hafnium platinum sulfide (HfPtS4) (P-3m1, trigonal), under biaxial strain of +2% in the (0001) plane, other dimensions fixed; rVV10 (remark: without LO-TO splitting); highest optical phonon frequency at Γ: 311 cm^-1
Se3 Te1 Zn4 (Pmm2, orthorhombic), sheared by +3.6% between the [100] and [001] axes; rVV10 (remark: without LO-TO splitting); highest optical phonon frequency at Γ: 223 cm^-1
In2GaBAs4 (Pmm2); r2SCAN (remark: without LO-TO splitting); highest optical phonon frequency at Γ: 547 cm^-1
titanium vanadium aluminum carbide (Ti5VAl2C4) (P3m1, trigonal); PBEsol (remark: without LO-TO splitting); highest optical phonon frequency at Γ: 681 cm^-1
D022 VNi3 (I4/mmm), -0.8% uniaxial strain along [001]; CHGNet 0.3.0 (machine-learned potential) (remark: without LO-TO splitting); highest optical phonon frequency at Γ: 185 cm^-1
cadmium mercury selenide (Cd3HgSe4) (R3m, rhombohedral); HSE06 (remark: without LO-TO splitting); highest optical phonon frequency at Γ: 194 cm^-1
KTaF6 (P42/mcm), on the lattice of AgTaF6; r2SCAN (remark: without LO-TO splitting); highest optical phonon frequency at Γ: 729 cm^-1
TlCu2Bi intermetallic (Pmmn, orthorhombic); HSEsol (remark: without LO-TO splitting); highest optical phonon frequency at Γ: 205 cm^-1
magnesium cadmium mercury sulfide (Mg2CdHg4S7) (R3m, rhombohedral), biaxially strained by +1% in the (0001) plane; PET-MAD-S 1.6+D3(BJ) (machine-learned potential) (remark: without LO-TO splitting); highest optical phonon frequency at Γ: 372 cm^-1
LuGa4N5 (I4/m); r²SCAN+D3(BJ)-ATM (remark: without LO-TO splitting); highest optical phonon frequency at Γ: 691 cm^-1
HfZr3Au8 intermetallic (Immm, orthorhombic); r2SCAN (remark: without LO-TO splitting); highest optical phonon frequency at Γ: 197 cm^-1
Mg2Ni3Si Laves phase; LDA (remark: without LO-TO splitting); highest optical phonon frequency at Γ: 459 cm^-1
Hf1 S4 Se6 Sn4 (P3m1, trigonal); rVV10 (remark: without LO-TO splitting); highest optical phonon frequency at Γ: 302 cm^-1
gold copper gallium oxide (AuCuGa2O4) (P-6m2, hexagonal); PET-MAD-S 1.6 (machine-learned potential) (remark: without LO-TO splitting); highest optical phonon frequency at Γ: 726 cm^-1
RbMgH2F (P4/mmm), +0.75% uniaxial strain along [110]; PBEsol (remark: without LO-TO splitting); highest optical phonon frequency at Γ: 1082 cm^-1
BaAlGaB2O7 (R3); r2SCAN (remark: without LO-TO splitting); highest optical phonon frequency at Γ: 1298 cm^-1